Formula & System & Method & Remark & Overall reaction energy per atom removed [eV] \\
\hline
amorphous HfF$_{4}$ & reaction Hf* + 4 F* + 2 HI(g) → Hf vacancy + HfF2I2(g) + 2 HF(g) at a top Hf atom (originally bonded to 6 F), 1.39 nm² cell & ωB97M-V//r2SCAN+rVV10 & r2SCAN+rVV10 missed its lab check on which materials etch; one site of one small amorphous model & 3.71 \\